Computed values

[r2SCAN meta-GGA] double perovskite Sr2CoWO6(1 0 0) in I4/m, tetragonal, thickness t = 8.3 Å (remark: not the ground state): ionization energy = 4.25 eV
[HISS] Ag2SnSe2Te in Cmc21, (010) surface, 3.8 Å film: ionization energy = 5.90 eV
[HSE06 hybrid DFT] scandium aluminum nitride (ScAl5N6) in P31m, trigonal, (10-10) facet, thickness t = 14.3 Å: ionization energy = 6.66 eV
[DFT (PBEsol)] YBr3, neutral Y vacancy in a sheet, 32-atom cell: ionization energy = 6.88 eV
[r2SCAN meta-GGA] calcium indium nitride (Ca3InN3) in P6_3/m, hexagonal, (0001) facet, thickness t = 7.5 Å: ionization energy = 4.08 eV
[HSE06 hybrid DFT] Pb3SnS3Se(11-20) in R3m, rhombohedral, thickness t = 8.4 Å: ionization energy = 4.77 eV
[HSE06 hybrid DFT] Rb2CuVS4 in Fddd, (010) surface, 9.9 Å film: ionization energy = 4.94 eV
[r2SCAN meta-GGA] potassium copper telluride (KCuTe), (11-20) slab, ~11 Å thick, indexed on the ordered crystal's axes, outermost K replaced by Rb: ionization energy = 3.71 eV